r2SCAN run on Pd1 Ti5 (P4/mmm, No. 123) finished: incompressibility = 117 GPa